DFT results

We ran r2SCAN+rVV10 on monoclinic Na2SbAsTe4 in #10 and found that its density is 5.26 g/cm³, its energy above competing phases is 30 meV/atom and its cohesive energy is 2.73 eV/atom.
When Mg14Cd10Zn3Se26 in R3m is calculated with r2SCAN meta-GGA, the density is 4.32 g/cm³, the energy above competing phases is 50 meV/atom and the cohesive energy is 3.06 eV/atom.
We ran r2SCAN meta-GGA on monoclinic YMgB5O10 in #14 and found that its density is 3.60 g/cm³, its energy above competing phases is -12 meV/atom and its cohesive energy is 6.74 eV/atom.
When orthorhombic NiPd3Cu2In2 in #69 is calculated with r2SCAN meta-GGA, the density is 10.36 g/cm³, the energy above competing phases is 58 meV/atom, the cohesive energy is 4.00 eV/atom and the states at Fermi level is 0.23 per eV per atom.
We ran r2SCAN+U on Ni4O(OH)4F2 in P4/mbm and found that its density is 3.87 g/cm³ and its energy above competing phases is 46 meV/atom.
When tetragonal Co5Rh16Ge7 in #123 is calculated with r2SCAN meta-GGA, the density is 10.27 g/cm³, the energy above competing phases is 53 meV/atom, the cohesive energy is 5.23 eV/atom and the states at Fermi level is 0.40 per eV per atom.
When tetragonal Ag5Bi4Se4S5 in #139 is calculated with r2SCAN+rVV10, the density is 7.53 g/cm³, the cohesive energy is 3.14 eV/atom and the states at Fermi level is 0.381 per eV per atom.
Measurements on ScAlO3 (perovskite, Pnma) find a density of 4.28 g/cm³. When rhombohedral scandium orthoaluminate in #148 is calculated with r2SCAN meta-GGA, the density is 3.97 g/cm³ and the cohesive energy is 6.74 eV/atom.
When rhombohedral Rb2La2S3 in #166 is calculated with vdW-DF-cx, the density is 3.85 g/cm³, the energy above competing phases is 31 meV/atom and the states at Fermi level is 0.40 per eV per atom.
When tetragonal Sr11As6O2 in #115 is calculated with r2SCAN meta-GGA, the density is 4.29 g/cm³, the energy above competing phases is 45 meV/atom and the cohesive energy is 3.92 eV/atom.
When Sc16Ni3Pd5 in R3m is calculated with r2SCAN meta-GGA, the density is 5.08 g/cm³, the energy above competing phases is -1 meV/atom, the cohesive energy is 4.66 eV/atom and the states at Fermi level is 0.88 per eV per atom.
We ran r2SCAN+rVV10 on orthorhombic CuBS2 in #36 and found that its density is 3.36 g/cm³, its energy above competing phases is 102 meV/atom and its cohesive energy is 4.51 eV/atom.
We ran r2SCAN meta-GGA on rhombohedral CsY2Sc2GeS4 in #166 and found that its density is 4.26 g/cm³, its cohesive energy is 5.18 eV/atom and its states at Fermi level is 0.217 per eV per atom.
When tetragonal K2MgSiTe2S2 in #113 is calculated with r2SCAN meta-GGA, the density is 3.25 g/cm³, the energy above competing phases is 59 meV/atom and the cohesive energy is 3.41 eV/atom.
When MgNbO3 in P-1 is calculated with r2SCAN meta-GGA, the density is 4.95 g/cm³, the energy above competing phases is 51 meV/atom and the cohesive energy is 6.19 eV/atom.
We ran r2SCAN meta-GGA on monoclinic Zr9N10 in #12 (ISPIN = 1) and found that its density is 6.15 g/cm³, its cohesive energy is 7.00 eV/atom and its states at Fermi level is 0.344 per eV per atom.
We ran r2SCAN meta-GGA on hexagonal Ni6Si2B in #189 and found that its density is 7.73 g/cm³, its energy above competing phases is -16 meV/atom, its cohesive energy is 5.29 eV/atom and its states at Fermi level is 0.41 per eV per atom.
Measurements on CuB2O4 (I-42d) find a density of 3.859 g/cm³ (298 K). When CuB2O4 in Pccn is calculated with r2SCAN meta-GGA, the density is 3.93 g/cm³, the energy above competing phases is 98 meV/atom and the cohesive energy is 5.94 eV/atom.
When CsSbSe2 (P21/c) is measured, the density is 4.92 g/cm³ (direct density measurement). We ran r2SCAN+rVV10 on CsSbSe2 in P-1 and found that its density is 4.83 g/cm³, its energy above competing phases is -17 meV/atom and its cohesive energy is 3.09 eV/atom.
When trigonal Ti4Pt2B9 in #156 (ISPIN = 1) is calculated with r2SCAN meta-GGA, the density is 7.95 g/cm³, the cohesive energy is 6.60 eV/atom and the states at Fermi level is 0.101 per eV per atom.
When trigonal Rb5AgRh4I18 in #156 is calculated with vdW-DF-cx, the density is 5.06 g/cm³ and the energy above competing phases is 77 meV/atom.
We ran r2SCAN meta-GGA on orthorhombic BaLaCuThS5 in #69 and found that its density is 5.76 g/cm³, its energy above competing phases is 15 meV/atom and its cohesive energy is 5.49 eV/atom.
We ran r2SCAN meta-GGA on triclinic PbLa6O4(PO4)4 in #2 and found that its density is 5.66 g/cm³, its energy above competing phases is 28 meV/atom and its cohesive energy is 6.33 eV/atom.
In experiments on GeS (Pnma), the density is 4.24 g/cm³ (orthorhombic). When alpha-germanium(II) sulfide is calculated with r2SCAN+D4, the density is 3.99 g/cm³ and the energy above competing phases is 32 meV/atom.
We ran r2SCAN meta-GGA on orthorhombic Hf2SnO5 in #29 and found that its density is 8.78 g/cm³, its energy above competing phases is 30 meV/atom and its cohesive energy is 6.95 eV/atom.
We ran r2SCAN meta-GGA on tetragonal Hf4NbC4N in #87 and found that its density is 11.97 g/cm³, its energy above competing phases is 41 meV/atom, its cohesive energy is 7.88 eV/atom and its states at Fermi level is 0.25 per eV per atom.
When tetragonal In8As7PS32 in #81 is calculated with r2SCAN+rVV10, the density is 3.44 g/cm³, the energy above competing phases is 74 meV/atom and the cohesive energy is 3.34 eV/atom.
When TiSi5N8 in Pm is calculated with r2SCAN meta-GGA, the density is 3.26 g/cm³, the energy above competing phases is 83 meV/atom and the cohesive energy is 6.00 eV/atom.
We ran r2SCAN meta-GGA on InGaO3 II and found that its density is 6.71 g/cm³, its energy above competing phases is -2 meV/atom and its cohesive energy is 4.72 eV/atom.
When tetragonal CsGaSb2 in #136 is calculated with r2SCAN+rVV10, the density is 5.16 g/cm³, the energy above competing phases is -26 meV/atom and the cohesive energy is 2.81 eV/atom.
We ran r2SCAN+rVV10 on monoclinic Mg9CdZn10O20 in #6 and found that its density is 4.55 g/cm³, its energy above competing phases is 65 meV/atom and its cohesive energy is 4.47 eV/atom.
When rhombohedral LiMn2Si2Te6 in #148 is calculated with r2SCAN meta-GGA, the density is 4.97 g/cm³, the energy above competing phases is 3 meV/atom, the cohesive energy is 3.26 eV/atom and the states at Fermi level is 0.28 per eV per atom.